CuSe$_3$SrY in P2$_1$/m, monoclinic; DFT (PBEsol) (remark: doubtful); directionally averaged hole effective mass (harmonic mean): 0.716 m_e
MgYHgTl in F-43m, (110) surface, 7.6 Å film; DFT (PBEsol); surface energy: 0.83 J/m2